Calculated properties

Formula, Case, Functional, Remark, Energy of the transition state relative to the neutral site alone and HF in the gas [eV]
regular Hf-O bond near the interface of HfO2/nitrided SiO2 on Si(001), "1.1 Å into the amorphous SiO2 from interface 2, the first interface of SiO2 with HfO2, total charge 0, reaction: Hf-O + HF → Hf-F + H-O", HISS, one path at one site in one model; a doubtful saddle; may include a change elsewhere in the stack; no saddle lies above both ends; not checked against measurements, 1.52
oxygen vacancy near the a-Al2O3/a-SiO2 interface, "6.1 Å into the amorphous SiO2 from interface 1, total charge 0, reaction: among the atoms of Si-Si + HF, a step that breaks F-H and forms Si-H and Si-F", r2SCAN+rVV10, one path at one site in one model; a more direct path may be much lower; may include a change elsewhere in the stack; not checked against measurements, -0.31